| crystal | space group | case | method | remark | result |
|---|---|---|---|---|---|
| α-quartz SiO₂(0001) slab with a geminal hydroxyl coverage of 9.7 OH/nm² | - | ordered monolayer of the aminosilane C15H35NOSi (O-H* + R-SiMe2(NMe2) → O-SiMe2R* + HNMe2, R = 11-hydroxyundecyl), surface density 3.25 molecules per nm², 2 in each cell | rev-vdW-DF2 | not checked against measurements | per-molecule reaction energy ΔE_r (from the uncoated surface and gaseous reactant, ΔE_r < 0 favorable) -1.04 eV; monolayer formation energy per unit area from the uncoated surface and the gas (negative if favourable) -3.4 eV/nm² |
| Si₀.₅Ge₀.₅(100)-2×1 capped with one H per dimer atom | - | etch step H(g) → H (on its neighbour Si), with the surface's Si-Si parted (the first reaction of H• near the Ge-Si dimer bond of (*Ge)2(*SiH)GeH), surface area of 1.22 nm² per cell | RPBE//r2SCAN+rVV10 | not checked against measurements; one random arrangement of the alloy | ΔE_rxn (separated reactants → product) -0.92 eV |
| the aqueous cleavage of the Si-N bond of Si(NHSiH3)2(OH)-NHSiH3 (a cluster model of silicon nitride) by water (helped by F⁻) | - | 3 further explicit waters, etchant at 1 mol/L, associative path | ωB97M-V/SMD//B3LYP-D4 | this method missed its lab check; ωB97M-V's Si-N barriers are far below those from measured etch rates | ΔE‡_elec(gas) contribution to ΔG‡ (25 °C) -18.9 kJ/mol; continuum solvation contribution to ΔG‡ at 25 °C 44.3 kJ/mol; zero-point correction to the Gibbs free energy barrier at 25 °C 1.4 kJ/mol; thermal enthalpy component of the free energy barrier at 25 °C -6.4 kJ/mol; -TΔS term in the Gibbs free energy barrier at 25 °C 69.7 kJ/mol |
| free-standing (100) film of 4 cation layers cut from body-centred tetragonal (P42/mnm) GaN | - | pristine surface, indexed using lattice parameters 5.5, 5.5 and 3.2 Å | r2SCAN+rVV10 | not checked against measurements | interlayer spacing between cation layers 1 and 2 (numbered from the surface, averaged over both faces) 2.614 angstrom; interlayer spacing between cation layers 2 and 3 (numbered from the surface, averaged over both faces) 2.685 angstrom |
| gaseous MnMe(CO)3 | - | name: tricarbonyl(methyl)manganese | binary-encounter-Bethe (BEB) theory on Hartree-Fock orbitals with an ωB97M-V threshold | not checked against measurements; Hartree-Fock's electronic state may differ from DFT's; a ground state's spin is unsure | maximum total EI cross section 13.8 Å²; electron energy at the ionization cross section maximum 94 eV |
| SiH₂F* → SiHF* + H* on the Si-terminated NbSi₂(10-12) surface | - | - | harmonic transition-state theory on r2SCAN+rVV10//rev-vdW-DF2 | the same calculation in rev-vdW-DF2 missed its lab check on barriers; the surface itself rearranges; further bonds break past the saddle | log10 k_b (s⁻¹ per site, unit coverages) at 300 °C 8.5 |
| AlH2I adsorbed on Al/Ni-terminated NiAl(110) | - | - | rev-vdW-DF2 | - | adsorption-induced change in zero-point energy 0.06 eV; Bader net charge Q_ads -0.06 e; change in work function due to adsorption of one adsorbate per 0.94 nm² 0.28 eV; upper end of the adsorbate's harmonic vibrational spectrum 1587 cm-1 |
| the gas-phase reaction TeFCl → TeCl + F | - | - | r2SCAN-D4//PBE0-D3(BJ) | spin-orbit coupling is treated only roughly | bond-breaking enthalpy at 298 K 344.1 kJ/mol |
| the gas-phase reaction Pd(nacnac)2 → Pd(nacnac) + nacnac | - | nacnac: N,N'-dimethyl-2,4-pentanediiminato | a collision-limit estimate on PBE0-D3(BJ) | not checked against measurements | log10 of the upper-bound first-order rate constant (s⁻¹) in the high-pressure limit at 200 °C -9.2; log10 of the upper-bound first-order rate constant (s⁻¹) in the high-pressure limit at 300 °C -3.5; log10 of the upper-bound first-order rate constant (s⁻¹) in the high-pressure limit at 400 °C 0.4 |
| CuAu-ordered Ga₀.₅Al₀.₅As | P-4m2, #115 | Pb on the Al site, alloy with an ordered atomic arrangement | DD-RSH-CAM | - | r_min(Pb–As), charge state q = +1 2.65 angstrom; displacement of Pb from the lattice site in charge state +1 0.02 angstrom; r_min(Pb–As), charge state q = -1 2.79 angstrom; displacement of Pb from the lattice site in charge state -1 0.53 angstrom |
| gas-phase EI fragmentation pathway GaCl(OH₂) + e⁻ → Ga(OH₂) + Cl⁺ + 2e⁻ | - | - | ωB97M-V//ωB97X-D3(BJ) | not checked against measurements | E_th (thermochemical, 0 K) 17.86 eV |
| a-In-Ga-O (cation ratio In:Ga = 3:1) | - | O atom (bonded to 4 In; to 3 In without the defect; 2.60 Å from the defect) at interstitial H (charge -1; as H on metal; nearest metals In at 1.8 Å, In at 2.0 Å, Ga at 2.8 Å, In at 3.0 Å and Ga at 3.7 Å) | DFT (r2SCAN) | such values missed their lab check; a learned potential made the glass; usually not the lowest form at this charge | NQCC C_Q for ¹⁷O -2.16 MHz; quadrupolar asymmetry 0.67 |
| interstitial carbon in the asymmetric (-5 -3 4)/(-3 2 1) boundary with 31° misorientation in θ-phase CuAl₂ | - | site no. 13 of 95 in order of increasing energy from a machine-learning potential, 0.91 solutes per nm² | RPBE | not checked against measurements | E(segregated) − E(most stable site in bulk CuAl₂) 0.07 eV |
| the gas-phase dissociative ionization e⁻ + ZrF4(AsH3) → ZrF4 + AsH3⁺ + 2 e⁻ | - | - | r2SCAN-D4//ωB97X-D3(BJ) | not checked against measurements | E_th (thermochemical, 0 K) 9.99 eV |
| an As dangling bond (backed by one As, one Ga and one In) near the interface of Al2O3 on As-terminated In0.5Ga0.5As(001) | - | 1.4 Å into the In0.5Ga0.5As from interface 2, the lower As-terminated (001) face of In0.5Ga0.5As against Al2O3, total charge 0, reaction: among the atoms of As• + HF, a step that breaks As-H and forms As-H | RPBE | one path at one site in one model; the products have a lower arrangement; not checked against measurements | final-state energy relative to the isolated neutral dangling bond and gas-phase HF -0.78 eV |
| wurtzite AlN with Ca on 16.7% of the cation sites and Hf on 16.7% of the cation sites | - | (0001) film at -1% biaxial strain, one quasi-random Al32Ca8Hf8N48 cell | DFT (LDA) | not checked against measurements | unit-cell dimension a 3.244 angstrom; lattice constant c 5.141 angstrom |